AcRhIn5 (P4/mmm)
functional: DFT (PBEsol)
electron-phonon resistivity at 300 K along the direction of highest conductivity: 13.31 μΩ-cm
ρ_max/ρ_min over crystal directions: 1.47
Ziman resistivity ρ_e-ph at T = 77 K: 3.10 μΩ-cm
phonon-limited (1/ρ)(dρ/dT) at T = 300 K: 0.34 % per K
τ_Drude(300 K): 14.2 fs
plasma frequency (PBEsol): 4.81 eV

Ni2BeGe2 (P-3m1)
functional: r2SCAN meta-GGA
net spin moment: 0.00 μB/atom

NaCaSb (P-62m)
functional: HSE06 hybrid DFT
calculated direct gap E_g^dir: 1.51 eV
calculated SOC-corrected band gap: 1.38 eV

Cd2P3I (C2/c)
functional: a calculation of effective masses (r²SCAN on HSE06's structure, without spin-orbit coupling)
hole effective mass in the lightest direction: 0.44 mₑ
largest principal effective mass of holes: 1.24 mₑ
energy separation between the highest and second-highest valence bands at the VBM k-point: 0.73 eV
minimum interband spacing to the next-higher band over near-edge electron states: 0.72 eV
smallest separation ΔE_min to the next band for near-edge hole states: 0.48 eV
mean m* of the heavier charge carrier (r²SCAN): 0.70 mₑ

TlIn3Br4 (Amm2)
functional: r2SCAN meta-GGA
electron DOS mass: 0.42 mₑ
smallest principal value of the conduction-band effective mass tensor: 0.18 mₑ
electron effective mass in the heaviest direction: 0.37 mₑ
energy separation to the next conduction band at the CBM: 1.06 eV
density of states effective mass of holes m_dh: 0.72 mₑ
hole effective mass in the lightest direction: 0.20 mₑ

ThSi2-type BaGe2 (I41/amd)
functional: anisotropic Eliashberg theory in PBEsol
anisotropic Eliashberg T_c: 4.5 K

Rb2ThBr6 (P21/c)
functional: HSE06 hybrid DFT
calculated direct gap E_g^dir: 5.56 eV

La3Sn (Pm-3m)
functional: r²SCAN+rVV10
ΔE_f: -0.58 eV per atom

NiAlSi2 (P3m1)
functional: r²SCAN+rVV10, from the Fermi surface
⟨ω_p⟩: 4.13 eV

Li8Y (I4/mmm)
functional: r2SCAN meta-GGA
ρ: 1.17 g cm⁻³
energy above the convex hull of competing phases: 80 meV/atom
energy of cohesion: 1.78 eV per atom
density of states at the Fermi level: 0.66 per eV per atom

Pb7GeS8 (P213)
functional: a learned potential, harmonic, on a structure that the potential relaxed and DFT didn't
MLIP-predicted lowest ω_opt(Γ) (< 0 if imaginary): 25 1/cm
ω_max(Γ) (MLIP, no LO-TO splitting): 290 1/cm
lowest phonon frequency at cell-doubling wavevectors from a machine-learning potential (negative if imaginary): 18 1/cm
wavenumber of the largest imaginary mode from a machine-learned force field (written as negative, 0 if absent): 0 1/cm
MLIP maximum phonon frequency: 291 1/cm
⟨ω_ph⟩ (ML potential): 136 1/cm

Ba2ZrTiO6 (P4mm)
functional: HSE06 hybrid DFT
V/N: 13.8 A^3/atom